Mg2YNbO6 in R3 (constrained to the Mg2ScNbO6 lattice) was studied in HSE06, where its computed min. direct gap equals 5.483 eV. Rh10NiPt in I4/mmm was studied in r2SCAN, where its calculated density equals 13.00 g/cm^3, its average distance from each atom to its closest neighbor equals 2.677 Å, its lattice parameter a equals 3.792 Å, its unit cell dimension c equals 22.79 Å, its Pt–neighbour distance averaged over the 12 closest atoms equals 2.683 Å and its Ni–neighbour distance averaged over the 12 closest atoms equals 2.683 Å.